First-principles data

o-HfO$_{2}$ [Pca2$_{1}$], substitutional Ti on the Hf site next to an O vacancy, charge -2, spin 1, on the O site with 4 Hf at a mean 2.18 Å, about C1 symmetry, nucleus: Hf with 6 O at 2.06 to 2.32 Å, 3.32 Å from the atom with the most spin by r²SCAN on HSE06 geometries (remark: hardly checked against measurements for such a metal; the electron may be partly the host's own; the isotropic part lacks core polarization) → isotropic ¹⁷⁷Hf hyperfine coupling a -6.84 MHz, axial ¹⁷⁷Hf hyperfine coupling b (A∥ = a + 2b) 0.46 MHz